First-principles data

LAK + Landauer transport gives the asymmetric 35.4° grain boundary (1 -4 1)/(-11 -4 5) (Σ27) in fluorite AuAl2 (remark: the same calculation in r2SCAN missed its lab check on pure metals' clean boundaries; may not be converged) a RA of 1.19 fΩ m², a mean electron reflectivity seen from the (1 -4 1) grain of 47.2 %, a mean electron reflectivity seen from the (-11 -4 5) grain of 46.4 % and an area-normalized Landauer conductance of 0.3937 ×10¹⁵ S/m².

r2SCAN + Landauer transport gives the Σ5 (310)[001] symmetric tilt grain boundary in bcc V (remark: this method missed its lab check; may be that of a magnetically ordered state, which other functionals don't give; may not be converged; its magnetic state is unsure) a RA of 0.711 fΩ m², a R̄ of 60.6 % and an area-normalized Landauer conductance of 0.8526 ×10¹⁵ S/m².